the tetragonal LaAuCuGa2 (110) surface (P4/nmm) (4.3 Å thick film) was studied in GGA-PBEsol, where its DOS within ~0.2 eV of E_F equals 0.785 states/eV per atom. Mg2La3Au3Sn (Amm2) was studied in r²SCAN, where its DOS within ~0.2 eV of E_F equals 0.576 states/eV per atom. Within LDA, Ag4Cu (I4/m) is found to have a DOS within ~0.2 eV of E_F of 0.275 states/eV per atom. The (001) surface of TiMnSb (Pnma) (11.7 Å film) was studied in GGA-PBEsol, where its DOS within ~0.2 eV of E_F equals 0.716 states/eV per atom, its degree of spin polarisation around E_F equals -30.30 % and its largest atomic spin magnetic moment equals 3.728 μ_B. Within LDA, Cu (R-3m) is found to have a DOS within ~0.2 eV of E_F of 0.307 states/eV per atom and a mean magnitude of the group velocity on the Fermi surface of 10.03 10⁵ m/s. The (001) surface of Ni5Si (Pmmn) (9.8 Å film) was studied in HSE03 (remark: doubtful: the cells may be in different spin or electronic states, so their differences needn't come from the stated change), where its DOS within ~0.2 eV of E_F equals 0.277 states/eV per atom, its degree of spin polarisation around E_F equals -19.94 % and its largest atomic spin magnetic moment equals 0.914 μ_B. Within r²SCAN, rhombohedral AuAg3In (R3m) is found to have a DOS within ~0.2 eV of E_F of 0.272 states/eV per atom. the hexagonal ScVB4 (11-20) surface (P6/mmm) (6.0 Å thick film) was studied in HSE, where its DOS within ~0.2 eV of E_F equals 0.292 states/eV per atom. the tetragonal CaZn2AlSi (100) surface (I-4m2) (6.0 Å thick film) was studied in r²SCAN, where its DOS within ~0.2 eV of E_F equals 0.445 states/eV per atom. Within optB86b-vdW, rhombohedral BaCa6 (R-3) is found to have a DOS within ~0.2 eV of E_F of 1.415 states/eV per atom. PtCuGa4 (P4/mmm) was studied in r²SCAN, where its DOS within ~0.2 eV of E_F equals 0.311 states/eV per atom. A (001)-oriented slab of neodymium monotelluride (ca. 10 Å thick, outermost neodymium exchanged for manganese) was studied in HSE (remark: doubtful), where its DOS within ~0.2 eV of E_F equals 0.320 states/eV per atom. Within LDA, tetragonal Nb5In (P4/mmm) is found to have a DOS within ~0.2 eV of E_F of 0.802 states/eV per atom. the orthorhombic NbPtPd4 (100) surface (Cmmm) (7.8 Å thick film) was studied in GGA-PBEsol, where its DOS within ~0.2 eV of E_F equals 0.706 states/eV per atom. Within HSE, the (010) surface of RhCoCuAl3 (Amm2) (8.3 Å film) is found to have a DOS within ~0.2 eV of E_F of 0.251 states/eV per atom. Within r²SCAN, a (110)-oriented slab of ZrAu2 (ca. 10 Å thick, outermost gold exchanged for cadmium) is found to have a DOS within ~0.2 eV of E_F of 0.802 states/eV per atom. Within HSE, the (001) surface of Ca8Y (I4/mmm) (10.9 Å film) (remark: doubtful) is found to have a DOS within ~0.2 eV of E_F of 0.874 states/eV per atom. the monoclinic Nb2NiAs (010) surface (P21/m) (7.2 Å thick film) was studied in BEEF-vdW, where its DOS within ~0.2 eV of E_F equals 0.935 states/eV per atom. the monoclinic Sc3Au2Ga4 (001) surface (C2/m) (14.6 Å thick film) was studied in rev-vdW-DF2, where its DOS within ~0.2 eV of E_F equals 0.501 states/eV per atom. Within r²SCAN, tetragonal Sc4SiSe3 (I4/mmm) is found to have a DOS within ~0.2 eV of E_F of 0.398 states/eV per atom. Within r²SCAN, the (110) surface of Rh4PtAl5 (P4/mmm) (8.3 Å film) is found to have a DOS within ~0.2 eV of E_F of 0.422 states/eV per atom. Within GGA-PBEsol, the rhombohedral W4C3 (11-20) surface (R-3m) (7.5 Å thick film) is found to have a DOS within ~0.2 eV of E_F of 0.514 states/eV per atom. Within mBEEF, the tetragonal Rh8Cu (110) surface (I4/mmm) (11.3 Å thick film) is found to have a DOS within ~0.2 eV of E_F of 1.514 states/eV per atom. the tetragonal BaCaZn (100) surface (P4/nmm) (9.6 Å thick film) was studied in HSE (remark: doubtful), where its DOS within ~0.2 eV of E_F equals 0.842 states/eV per atom.